Simulation summary

Calculations on a random O atom in amorphous phase of In-Ga-Zn-O with 3:1:2 cation stoichiometry (no defects) with r²SCAN with half a core hole (remark: such values missed their lab check; a learned potential made the glass) yield a spectral center of mass of the oxygen K-edge XAS within 528–548 eV, after 1 eV broadening and alignment to the measured ZnO peak, mean over 56 sites of 538.66 eV, a center of gravity of the O K-edge absorption spectrum between 528 and 548 eV (broadened by 1 eV, calibrated against the measured peak of ZnO, lowest of 56 sites) of 538.25 eV, a highest of 56 site-resolved oxygen K-edge absorption centroids (taken from 528 to 548 eV, spectra broadened by 1 eV and calibrated to the experimental ZnO peak) of 539.39 eV, a 1-sigma spread of the intensity-weighted mean energy of the O K-edge absorption over 56 sites of 0.27 eV, an E_centroid (O K-edge XAS, 528–548 eV, 1 eV broadening, calibrated to expt. ZnO peak, avg. of the 3 sites bonded to 2 In + 1 Ga) of 538.61 eV and an O K-edge NEXAFS centroid position (528 to 548 eV, broadened by 1 eV, energy axis calibrated on the experimental ZnO peak, mean of the 4 absorbing sites with a first coordination shell of 2 In, 1 Ga and 1 Zn) of 538.73 eV.
With hybrid DFT (HSE06), we obtain for the gallium-hafnium pair (Ga(Al)–Hf(Al)) in α-Al₂O₃ (lowest-energy configuration for each charge state) (remark: not checked against measurements) a ΔV_rel (q = -1, E_F = E_V) of 21.8 Å^3, a charge-state -1 relaxation volume, Fermi level pinned to the conduction band edge of 13.6 Å^3, a rate of change of the formation energy with equibiaxial tensile strain in (001), charge -1, Fermi level at the top of the valence band of -714 meV/% and a slope of defect formation energy vs. tensile strain, uniaxial stress along [100], charge -1, Fermi level at the valence band edge of -250 meV/%.
Calculations on SiH₃SiH₂SiH₂ adsorbate on delta-Ni₂Si(100) indexed with b < a < c, Ni termination, precovered with Si at 13.4 nm⁻² (supercell area of 1.05 nm²) with RPBE//rev-vdW-DF2 (remark: the same calculation in rev-vdW-DF2 missed its lab check on clean surfaces; the surface itself rearranges; an adsorbate has partly split) yield a ΔΔE_ads vs. clean surface (positive = weaker binding) of 2.26 eV.
Calculations on the band of the bend of SiH bonded to three Si (8 modes per cell) beside the reacting site before the step SnCl4(g) → SnCl3* + Cl* (at two bonded surface atoms (bare Si and bare Si)) on otherwise H-terminated Si(110) (1.3 nm² surface cell) with r²SCAN+rVV10 yield a harmonic wavenumber of the lowest mode in the band of 605 cm-1 and a highest harmonic frequency in the band of 642 cm-1.